Simulation summary

## PbSi2C3 (Imm2), (100) surface plane, thickness t = 9.8 Å
PBE results
surface energy γ: 1.97 J m⁻²

## Rb2CaH4 (I4/mmm), (001) surface, 14.6 Å film
PBEsol results
surface energy γ: 0.14 J m⁻²

## FeB-type LaSi (Pnma), (010) surface, 10.0 Å film
PET-MAD-S 1.6 (machine-learned potential) results
surface energy γ: 0.97 J m⁻²

## nickel disilicide (P-3m1), (0001) surface plane, thickness t = 21.2 Å
revPBE results
remark: doubtful: it includes the strain energy of another functional's geometry
surface energy γ: 1.27 J m⁻²

## TaHfB2 (P4/mmm), (110) surface plane, thickness t = 7.0 Å
r2SCAN results
surface energy γ: 2.34 J m⁻²

## TiTa2C3 (Immm), (001) surface plane, thickness t = 14.1 Å
PET-MAD-S 1.6 (machine-learned potential) results
surface energy γ: 3.88 J m⁻²

## NiPdCo (P3m1), (11-20) surface plane, thickness t = 6.5 Å
MACE-MPA-0 (machine-learned potential) results
surface energy γ: 1.80 J m⁻²

## BiInNi2 (Pmn21), (100) surface plane, thickness t = 4.1 Å
vdW-DF-cx results
remark: doubtful: it includes the strain energy of another functional's geometry
surface energy γ: 1.08 J m⁻²